First-principles data

Crystal & Symmetry & System & Method & Remark & Result \\
\hline
Fe$_{3}$Ga$_{2}$ & R$\bar{3}$m & - & r2SCAN meta-GGA & - & formation energy -0.06 eV per atom \\
LiMgGa2 & I4/mmm & - & r2SCAN+rVV10 & - & volume 16.7 Å³ per atom \\
Ca$_{2}$P$_{3}$Sr$_{2}$ & C2/m & - & HSE06 hybrid DFT & - & calculated least direct gap 1.63 eV \\
Zn2AlO2N & Cmc21 & - & HSE06 hybrid DFT & - & calculated band gap 3.09 eV \\
B$_{4}$VY(110) surface & Pbam & - & r2SCAN+rVV10 & - & work function 3.72 eV \\
CFe$_{2}$ScSi(112) surface & Cmcm & - & r2SCAN meta-GGA & - & surface energy 1.87 J/m² \\
SbTeTh & P4/nmm & - & r2SCAN+rVV10 & - & density 8.94 g/cm³; energy above competing phases -50 meV/atom; cohesive energy 5.11 eV/atom; states at Fermi level 0.41 per eV per atom \\
Ga$_{3}$Ni$_{4}$Ti & Im$\bar{3}$m & - & r2SCAN meta-GGA & - & magnetic moment 0.00 μB per atom \\
ErYAl & Pnma & - & r2SCAN meta-GGA & - & root-mean-square Fermi velocity 2.92 10⁵ m/s \\
Cd$_{2}$P$_{4}$SiSn(101) surface & I$\bar{4}$ & - & r2SCAN+rVV10 & - & surface energy 0.97 J/m² \\
M'-O$_{4}$TaTm & - & - & HSE06 hybrid DFT & 4f levels left out & calculated band gap 5.70 eV \\
Dy$_{6}$S$_{4}$Tl & Cmcm & - & r2SCAN meta-GGA & - & density 8.47 g/cm³; energy above competing phases -10 meV/atom; states at Fermi level 0.43 per eV per atom \\
Cd$_{5}$Se$_{4}$Te & I$\bar{4}$ & - & r2SCAN+rVV10 & - & volume 29.5 Å³ per atom \\
INaNiO$_{6}$ & P312 & - & r2SCAN+U+rVV10 & - & magnetic moment 0.00 μB per atom \\
dolomite-type B$_{2}$O$_{6}$SnSr & R$\bar{3}$ & - & r2SCAN meta-GGA & - & depth of the self-trapped electron's level 2.38 eV; electron self-trapping energy 0.65 eV; self-trapping energy of an electron on a metal or metalloid 0.65 eV \\
GePd$_{4}$Sb & Pnma & - & r2SCAN meta-GGA & - & volume 16.3 Å³ per atom \\
Hf$_{6}$N$_{8}$Sc & Fm$\bar{3}$m & isolated Cu solute atom & r2SCAN meta-GGA & - & heat of solution of Cu 2.28 eV; heat of solution of Cu at saturation 2.28 eV; change of volume by one atom of Cu 3.4 Å³; excess of the heat at saturation over that from the element 0.00 eV \\
BiSbS3 & Pnma & (100) surface & r2SCAN+D4 & - & ionization energy 5.60 eV \\
L10 AlTi(101) surface & - & - & the study of adsorption in the RPA (on RPBE's orbitals and structures) & - & energy of CO on one atom less that at its best other site, in the RPA 0.20 eV \\
Bi$_{3}$Pd$_{12}$Zn(001) surface & P4/mmm & - & r2SCAN meta-GGA & - & surface energy 1.13 J/m² \\
BeLiN & P2$_{1}$/c & - & r2SCAN meta-GGA & - & calculated band gap 3.25 eV \\
CaGeN & R-3m & - & r2SCAN meta-GGA & - & shear modulus 35 GPa; Young's modulus 90 GPa \\
Fe6GaAl5 & Cmmm & (132) surface & r2SCAN meta-GGA & - & adsorption energy of whole N2 in r2SCAN -0.28 eV \\
Ca$_{2}$Cu$_{3}$Zn$_{2}$ & Cmcm & - & r2SCAN+rVV10 & - & volume 18.2 Å³ per atom \\
Fe$_{4}$MnSi$_{3}$ & Cmcm & - & r2SCAN meta-GGA & - & formation energy -0.30 eV per atom \\
Sc3AlB4 & Pmmm & - & r2SCAN meta-GGA & - & shear modulus 141 GPa; Young's modulus 320 GPa \\
TlSnBr2F & Imm2 & - & HSE06+D3 & - & calculated band gap 3.60 eV \\
CdO$_{4}$Sr$_{3}$(100) surface & Pm$\bar{3}$m & - & r2SCAN+rVV10 & from the mean of two faces 0.9 eV apart & semilocal electron affinity 2.92 eV; semilocal ionisation energy 4.07 eV \\
CoNi6Al & Fm-3m & - & r2SCAN meta-GGA & - & volume 10.8 Å³ per atom \\
SrFeSbO5 & P-1 & - & r2SCAN meta-GGA & - & volume 13.6 Å³ per atom \\
Ti5Sn2N3 & R-3m & - & r2SCAN+rVV10 & - & magnetic moment 0.00 μB per atom \\
SrBe(PO4)F & P21/c & - & r2SCAN+rVV10 & - & formation energy -3.22 eV per atom \\